{"formula": "Ge₅S₇", "sg": "C2/m, monoclinic", "xc": "MACE-MPA-0 (machine-learned potential)", "cell volume per atom [Å³/atom]": 22}
{"formula": "Ag₂In₂STe₃", "sg": "C2, monoclinic", "case": "at 1.5 gigapascals", "xc": "hybrid DFT (HSE06)", "cell volume per atom [Å³/atom]": 31}
{"formula": "Ni₂Pd₂Au₃In₂", "sg": "P1̄, triclinic", "case": "P1̄-ordered, unlike-pair fraction 43%", "xc": "DFT-PBEsol", "cell volume per atom [Å³/atom]": 16}
{"formula": "Ir₃CuAl₄", "sg": "I4/mmm, tetragonal", "case": "I4/mmm-ordered, unlike-pair fraction 42%", "xc": "DFT (r2SCAN)", "cell volume per atom [Å³/atom]": 13}
{"formula": "Mg₄Zn₄TeSSe₆", "sg": "Cm, monoclinic", "xc": "DFT (r2SCAN)", "cell volume per atom [Å³/atom]": 25}
{"formula": "K2PbGe2Te4", "sg": "C2/m", "xc": "DFT-PBEsol", "cell volume per atom [Å³/atom]": 32}
{"formula": "BaMg₂O₃", "sg": "Immm, orthorhombic", "xc": "hybrid DFT (HSE06)", "cell volume per atom [Å³/atom]": 13}
{"formula": "SrPtGa6", "sg": "P4/mmm", "xc": "optB88-vdW", "cell volume per atom [Å³/atom]": 21}